Simulation summary

With a mean-field microkinetic model on rev-vdW-DF2 (worse than guessing on published processes), we obtain for the Co/Si-terminated (100) face of CoSi exposed in turn to Co(acac)3, Si2Cl6 and H2 during thermal ALD of CoSi (doses: 10 Pa for 2 s then 100 Pa for 10 s then 100 Pa for 10 s, with 5 s purges, acac: acetylacetonate) (remark: this model missed its lab check; the model has no sink for the precursor's carbon, so any that stays limits growth; some by-products' volatility is assumed; no growth of CoSi; that may be false, as this functional puts deposition too far uphill) a net growth per cycle (GPC) of Si at 200 °C of 0.00 atoms/nm². With a mean-field microkinetic model on RPBE//rev-vdW-DF2 (worse than guessing on published processes), we obtain for thermal ALD of ZrSi2 onto the Si-terminated ZrSi2(021) substrate (c < a < b axis convention) from Zr(N(CH3)2)4, then SiH2Cl2 (doses: 10 Pa for 2 s then 100 Pa for 10 s, with 5 s purges) (remark: this model missed its lab check; growth from the precursor alone may be false; the model has no sink for the precursor's carbon, so any that stays limits growth; some by-products' volatility is assumed; saturation is unsure, as dense layers rebuild the surface; no growth of ZrSi2; that may be false, as this functional puts deposition too far uphill) a net growth per cycle (GPC) of Si at 100 °C of 0.00 atoms/nm², a net growth per cycle (GPC) of Zr at 100 °C of 0.00 atoms/nm², a net growth per cycle (GPC) of Si at 200 °C of 0.00 atoms/nm², a net growth per cycle (GPC) of Zr at 200 °C of 0.00 atoms/nm², a net growth per cycle (GPC) of Si at 300 °C of 0.00 atoms/nm² and a net growth per cycle (GPC) of Zr at 300 °C of 0.00 atoms/nm². Calculations on thermal ALD of TaSi2 on Si-terminated TaSi2(10-12) from TaH3Cp2, then Si2H6 (doses: 10 Pa for 2 s then 100 Pa for 10 s, with 5 s purges) with a mean-field microkinetic model on optB88-vdW//rev-vdW-DF2 (worse than guessing on published processes) (remark: this model missed its lab check; the model has no sink for the precursor's carbon, so any that stays limits growth; saturation is unsure, as dense layers rebuild the surface; no growth of TaSi2, with solid SiC favoured; that may be false, as this functional puts deposition too far uphill) yield a net growth per cycle (GPC) of Si at 400 °C of 0.00 atoms/nm² and a net growth per cycle (GPC) of Ta at 400 °C of 0.00 atoms/nm². With a mean-field microkinetic model on r2SCAN+rVV10//rev-vdW-DF2 (worse than guessing on published processes), we obtain for TiSi2 thermal ALD using TiCl4 first, SiHCl3 second and H2 third, on the Si/Ti-terminated C54-TiSi2(131) substrate (a < b < c) (doses: 10 Pa for 2 s then 100 Pa for 10 s then 100 Pa for 10 s, with 5 s purges) (remark: this model missed its lab check; some by-products' volatility is assumed; no growth of TiSi2; that may be false, as this functional puts deposition too far uphill; the outcome rests on a by-product's vapour pressure, which is very unsure) a net growth per cycle (GPC) of Si at 200 °C of 0.00 atoms/nm² and a net growth per cycle (GPC) of Ti at 200 °C of 0.00 atoms/nm².